Simulation summary

* Si(001)-(2×1) with all other surface sites capped by Br, reaction SiH3CH3(g) → SiH2CH3* + H* (dissociative adsorption) at the two atoms of one dimer (bare Si and bare Si), 2.36 nm² cell: transition-state theory on rev-vdW-DF2//r2SCAN+rVV10 (remark: r2SCAN+rVV10 missed its lab check on barriers) lg(k/s⁻¹), adsorbed state → TS, at 800 °C 11.2, lg(k/s⁻¹), adsorbed state → TS, at 1000 °C 11.4
* H⁺ release from aqueous [Mn(HO2)(H2O)5]⁺ to form dissolved [Mn(HO2)(OH)(H2O)4], ligand, in any protonation state: peroxide: ωB97M-V/SMD//B3LYP-D4 with no outer waters and a literature proton hydration energy (remark: this method missed its lab check; the method's mean absolute error on like measurements is 4.1 log units) acidity constant pK_a at 25 °C 11.7, ΔG° of reaction at 25 °C 66.6 kJ/mol
* substrate-free (001) film of beta-Ga2O3 (C2/m) made up of 6 cationic layers, indexed on a 12.2 × 3.0 × 5.8 Å cell, 2×1 cell, with 1 NH3 taken up on each face per 37 Å² cell: r2SCAN+rVV10 (remark: not checked against measurements) ECoN in cation layer 1 from the surface (mean of both sides) 4.9, ECoN in cation layer 2 from the surface (mean of both sides) 4.9, ECoN in cation layer 3 from the surface (mean of both sides) 4.9
* ZrSi2 (space group Cmcm), H trapped at a vacancy of Zr: r2SCAN+rVV10 on rescaled r2SCAN geometries (remark: not checked against measurements; it has a very soft mode at the vacancy, so its vibrations are rough) log₁₀(N_vac/N_host) for a trapped H fraction of 0.5 at T = 100 °C -7.2, log₁₀(N_vac/N_host) for a trapped H fraction of 0.5 at T = 400 °C -4.2, log₁₀(N_vac/N_host) for a trapped H fraction of 0.5 at T = 800 °C -2.8
* carbon-doped oxide (SiCOH) with one CH3 per Si (amorphous Si22C22O33H66 model), reaction Si-O + H2 → Si-H + H-O of one molecule with one Si-O bond, at one 1.64 Å bond picked as typical, with the attacked Si bonded to 2 O and 2 C, and the leaving O to 2 Si at an angle of 149° to the bond: r2SCAN+rVV10 (remark: not checked against measurements; the glass is a bond-switching model) E(pre-reaction complex) − E(empty glass) − E(free molecule) 0.03 eV
* α-Ti, Fe(Ti) center: PBEsol (remark: this method missed its lab check) lowest principal elastic dipole moment (positive sign: defect expands the lattice) -7.3 eV, median of the three elastic dipole tensor eigenvalues (positive when the crystal tends to expand) -6.7 eV, maximum eigenvalue of the elastic dipole tensor Pij (positive = expansive) -1.5 eV
* (2×2)-O_fcc/Ir(111) at θ_O = 0.25, Al atom (in C4H10Al; bonded to 2 C, and to O and 2 Ir of the surface) of reacted AlEt3 (split into C4H10Al (on Ir and O) and C2H5 (on O)), coverage 0.98 per nm²: r2SCAN on r2SCAN+rVV10 geometries (remark: other products may be lower) ground-state q_Bader(Al) 2.28 e, Bader charge on Al in the core-hole state, including the charge of the hole 2.01 e, screening electrons gained by the adsorbate with the core hole (Bader count, which overstates charge transfer) 1.06
* polar o-phase of HfO2 (Pca2₁), (011) film at 0% biaxial strain, uniform polarization reversal with the polar and spacer layers swapping roles: r2SCAN (remark: not checked against measurements) energy barrier to polarisation reversal, ΔEb 86.0 meV per formula unit, Psp (half the switching charge along c) 52.1 μC cm⁻²
* substitutional Al on the Ti site in amorphous Ru50Ti50, mean over sites: RPBE on r2SCAN geometries (remark: the same calculation in r2SCAN missed its lab check; a learned potential made the glass; only 1 site gave a value; sites were chosen for an easy hop of the host's atom) vacancy-hop activation energy relative to Ti self-diffusion (migration barrier difference minus binding energy) 0.07 eV
* O3≡Si• dangling bond near the SiO2/Si0.75Ge0.25(110) interface, with the Si0.75Ge0.25 pseudomorphically strained to Si, 4.3 Å into the amorphous SiO2 from interface 2, total charge 0, reaction: Si• + H2 → Si-H + H: LC-ωPBE (remark: one path at one site in one model; the products have a lower arrangement; the same calculation in HSE06 missed its lab check) barrier height for the reverse reaction 0.17 eV
* LaCu2Si2 (space group I4/mmm), r2SCAN structure: r2SCAN + SOC + Boltzmann transport with a constant mean free path (remark: not checked against measurements) three-axis average of the transverse orbital MR at a field-mean free path product of 100 T nm 0.76 %, three-axis average of the transverse orbital MR at a field-mean free path product of 1000 T nm 24 %, longitudinal orbital MR ratio [ρ(B) − ρ(0)]/ρ(0) at Bℓ = 100 T nm, three-axis mean 0.54 %, longitudinal orbital MR ratio [ρ(B) − ρ(0)]/ρ(0) at Bℓ = 1000 T nm, three-axis mean 20 %
* gas-phase reaction [FeCl2]2 → 2 FeCl2: ωB97M-V//PBE0-D3(BJ) (remark: spin-contaminated; a ground state's spin is unsure) ΔH_298K of dissociation 142.3 kJ/mol, ΔGr at 298 K and 1 bar 93 kJ/mol, ΔGr at 500 K and 1 bar 58 kJ/mol, ΔGr at 700 K and 1 bar 23 kJ/mol
* HfZrO4 (space group Pc), Ga(Hf) center, net spin 2 μB at charge +1 and 1 μB at charge 0, in a metastable form at charge 0: HISS (remark: the same atoms are lower as another defect; the host itself traps this carrier about as well; this method missed its lab check) charge-state transition level (+1/0) referenced to the VBM 1.22 eV, charge-state transition level (+1/0) under the CBM 5.27 eV
* the gas-phase reaction C6H5NH2 + SiCl(OSiH3)3 → HCl + Si(OSiH3)3(NHC6H5), second reactant: a molecular model of a chloride; surface modeled: silica: ωB97M-V//ωB97X-D3(BJ) Eckart tunneling correction factor for the highest transition state at 100 °C 1, Eckart tunneling correction factor for the highest transition state at 200 °C 1, Eckart tunneling correction factor for the highest transition state at 300 °C 1, Eckart tunneling correction factor for the highest transition state at 400 °C 1
* amorphous Ta2O5 film surface with an areal OH density of 4.7/nm², MoCl5 adsorbed on a full inhibitor layer of ethanol (bound by EtOH + OH* → C2H5O* + H2O; 4.7 per nm²), 1.27 nm² cell, gas at 10 Pa: transition-state theory on HSE06-D3(BJ)//r2SCAN+rVV10 (remark: not checked against measurements; it binds more strongly between the inhibitors; one patch of a glass that a learned potential made; rates may be too high at low temperature; the slab has a lower form; with estimated vibrations) base-10 logarithm of the equilibrium fractional coverage of the intact adsorbate at 400 °C, without reactions -8.6
* Ga dangling bond with two As and one O back-bond near the Al2O3/Ga-terminated GaAs(001) interface, 0.8 Å into the GaAs from interface 1, the upper cation-terminated (001) face of GaAs against Al2O3, total charge 0, reaction: Ga-H + HF → Ga-F + H2: HSE06 (remark: one path at one site in one model; a doubtful saddle; no saddle lies above both ends; the products have a lower arrangement; not checked against measurements) barrier height for the reverse reaction 1.22 eV